Calculated properties

Crystal; Space group; Case; Method; Result
Pt2NiPdAu2Ga2; P4mm; -; DFT-r2SCAN; "density of states within about 0.4 eV of the Fermi level 0.306 states/eV per atom; energy of mixing from PtPdAuGa and PtNiAuGa in the P4mm structure 17.66 meV/atom"
Mo2ReS5Te; Cm; 2D slab, 2-layer stack; MS-PBEl; calculated band gap 0.00 eV